DFT results

Calculations on the (110) surface of Au3Cu2 (I4/mmm) (6.0 Å film) with EAM (force field) yield a specific surface energy of 1.4 J m⁻². In experiments on Cu0.4Au0.6 (alloy), the mean surface energy is 0.91 J/m² (1123 K).
With PET-OMat-S (machine-learned potential), we obtain for the (001) MgSc3In surface (Cmcm, no. 63) (slab thickness = 9.3 Å) a specific surface energy of 1.0 J m⁻².
Calculations on the (110) cubic BaF2 surface (slab thickness = 4.3 Å) with PET-MAD-S 1.6 (machine-learned potential) yield a specific surface energy of 0.5 J m⁻². As measured, BaF2 (Fm-3m) has a surface energy of 0.28 J/m² (single crystal, solid-vapour).
With r²SCAN+rVV10, we obtain for the (100) surface of K3H2F (Immm) (3.9 Å film) a specific surface energy of 0.3 J m⁻².
With r²SCAN+SOC, we obtain for the (100) La2AgCu surface (Pmn21, no. 31) (slab thickness = 9.4 Å) (remark: doubtful: it includes the strain energy of another functional's geometry) a specific surface energy of 1.0 J m⁻².
With SevenNet-0 (machine-learned potential), we obtain for the (101) BaLa2O2 surface (I4/mmm, no. 139) (slab thickness = 12.2 Å) a specific surface energy of 0.3 J m⁻².
With DFT (r2SCAN), we obtain for the (11-20) CsSrSbBr6 surface (P312, no. 149) (slab thickness = 11.4 Å) a specific surface energy of 0.2 J m⁻².
With DFT (r2SCAN), we obtain for the (101) MoCuAl4 surface (P4/mmm, no. 123) (slab thickness = 13.5 Å) (remark: doubtful: the cells may differ in a second way, such as a distortion that only some of them made, so their differences needn't come from the stated change) a specific surface energy of 1.0 J m⁻².
Calculations on the (100) Ca2Ag surface (I4/mmm, no. 139) (slab thickness = 9.2 Å) with HISS (remark: doubtful: it includes the strain energy of another functional's geometry) yield a specific surface energy of 0.7 J m⁻².
Calculations on the (001) Zr2CuGe4 surface (Cmcm, no. 63) (slab thickness = 7.5 Å) with PET-OMat-S (machine-learned potential) yield a specific surface energy of 1.4 J m⁻².
Calculations on the (100) surface of Ba2Sr6Ca (C2/m) (6.2 Å film) with MACE-MPA-0 (machine-learned potential) yield a specific surface energy of 0.3 J m⁻².
Calculations on the (11-20) surface of Pd2CuIn (P3m1) (7.3 Å film) with hybrid DFT (HSE06) (remark: doubtful: it includes the strain energy of another functional's geometry) yield a specific surface energy of 0.8 J m⁻².
Calculations on the (001) surface of Sr2IrN2 (I4/mmm) (12.4 Å film) with r²SCAN+SOC yield a specific surface energy of 0.8 J m⁻².
Calculations on the (010) surface of Sc3GeTe2 (C2/c) (12.0 Å film) with DFT (r2SCAN) yield a specific surface energy of 1.4 J m⁻².
With DFT (PBEsol), we obtain for the (100) YAgS2 surface (P2/m, no. 10) (slab thickness = 6.5 Å) a specific surface energy of 0.4 J m⁻².
Calculations on the (11-20) HgAlSCl surface (P3m1, no. 156) (slab thickness = 9.1 Å) with hybrid DFT (HSE06) yield a specific surface energy of 0.2 J m⁻².
With r²SCAN+rVV10, we obtain for the (001) surface of MgNi4As2 (P42/mnm) (9.1 Å film) a specific surface energy of 1.8 J m⁻².
With DFT (PBEsol), we obtain for the (101) LaNi4Ge2 surface (I4/mcm, no. 140) (slab thickness = 10.5 Å) a specific surface energy of 1.6 J m⁻².
With hybrid DFT (HSE06), we obtain for the (100) Ta4FeCo surface (I422, no. 97) (slab thickness = 9.0 Å) (remark: doubtful: it includes the strain energy of another functional's geometry) a specific surface energy of 3.1 J m⁻².
With DFT (PBEsol), we obtain for the (100) surface of IrAsTe (Pmn21) (17.7 Å film) a specific surface energy of 1.5 J m⁻².
Calculations on the (100) MgZrRh surface (Pnma, no. 62) (slab thickness = 11.1 Å) with r²SCAN+SOC (remark: doubtful: it includes the strain energy of another functional's geometry) yield a specific surface energy of 1.9 J m⁻².
Calculations on the (010) La2ZnSi surface (P21/m, no. 11) (slab thickness = 8.2 Å) with r²SCAN+SOC (remark: doubtful: it includes the strain energy of another functional's geometry) yield a specific surface energy of 1.0 J m⁻².
With PBEsol+D3(BJ)-ATM, we obtain for the (0001) Cu3Si surface (P63/mmc, no. 194) (slab thickness = 8.1 Å) a specific surface energy of 2.0 J m⁻².
Calculations on the (001) CsBeF3 surface (P212121, no. 19) (slab thickness = 6.5 Å) with DFT (r2SCAN) yield a specific surface energy of 0.1 J m⁻².
Calculations on the (100) surface of MgAgCu (P4/nmm) (7.6 Å film) with DFT (LDA) (remark: doubtful: it includes the strain energy of another functional's geometry) yield a specific surface energy of 1.4 J m⁻².
Calculations on the (110) surface of TiIrCoAl (P4mm) (8.5 Å film) with hybrid DFT (HSE06) (remark: doubtful: it includes the strain energy of another functional's geometry) yield a specific surface energy of 1.8 J m⁻².
With HSE12s, we obtain for the (100) LaRhSn2 surface (Cmcm, no. 63) (slab thickness = 9.0 Å) (remark: doubtful: it includes the strain energy of another functional's geometry) a specific surface energy of 1.2 J m⁻².
Calculations on the (001) surface of Sn2HgS3 (I4/mmm) (17.7 Å film) with DFT (LDA) (remark: doubtful: it includes the strain energy of another functional's geometry) yield a specific surface energy of 0.3 J m⁻².
With DFT (PBEsol), we obtain for the (110) surface of TmHg (Pm-3m) (7.8 Å film) a specific surface energy of 0.9 J m⁻².
With DFT (PBEsol), we obtain for the (10-10) In2Sn7 surface (P-31m, no. 162) (slab thickness = 4.9 Å) (remark: doubtful: the cells may differ in a second way, such as a distortion that only some of them made, so their differences needn't come from the stated change) a specific surface energy of 0.5 J m⁻².
With HISS+SOC, we obtain for the (010) LaRuSi2 surface (P21/m, no. 11) (slab thickness = 10.2 Å) (remark: doubtful: it includes the strain energy of another functional's geometry) a specific surface energy of 1.6 J m⁻².
Calculations on the (001) HfTaSi surface (I4/mmm, no. 139) (slab thickness = 21.7 Å) with WC (remark: doubtful: it includes the strain energy of another functional's geometry) yield a specific surface energy of 2.1 J m⁻².